Calculated properties

Compound & Space group & Case & Method & Remark & a$_{iso}$(¹⁴N) [MHz] & ¹⁴N dipolar HFCC A$_{dip}$ (A∥ = A$_{iso}$ + 2A_dip) [MHz] \\
\hline
h-BN & P63/mmc & Be on B's site next to Be on B's site, at the measured lattice, charge 0, spin 1, about C1 symmetry, nucleus: N with 2 B at 1.46 to 1.47 Å and 1 Be at 1.65 Å, 2.71 Å from the atom with the most spin & r2SCAN on HSE06 geometries & in a test radical the isotropic part was over 25% off the all-electron value & 16.3 & 13.0 \\